DFT results

SrKP (space group F-43m) was studied in LDA, where its lowest optical phonon at the zone centre (negative if imaginary) equals 136.2 cm⁻¹.